DFT results

gaseous S(NEtMe)2, name: bis(ethylmethylamido)sulfur
functional: ωB97M-V//ωB97X-D3(BJ)
N 2p contribution to the hole orbital after ionisation without geometry relaxation: 76 %
H 1s contribution to the hole orbital after ionisation without geometry relaxation: 15 %
C 2p contribution to the hole orbital after ionisation without geometry relaxation: 5 %
rms radius of the hole orbital for vertical ionization: 2.1 Å